First-principles data

r²SCAN run on Hf2Al5Ge [P4/mmm], (112) surface, slab: large finished: r²SCAN ΔE_ads(F) = -2.273 eV
r²SCAN run on MnCu3 [Pm-3m], (111) surface finished: r²SCAN ΔE_ads(F) = -0.70 eV
r²SCAN run on Ti4WIr3 [P4/mmm], (110) surface, slab: large finished: r²SCAN ΔE_ads(F) = -2.461 eV
r²SCAN run on Ti3ZnN [Cmcm] (remark: −2.65 eV on another face) finished: r²SCAN ΔE_ads(F) = -2.26 eV
r²SCAN run on MgZr₂In₃ [Cmmm] (remark: −2.64 eV on another face) finished: r²SCAN ΔE_ads(F) = -2.167 eV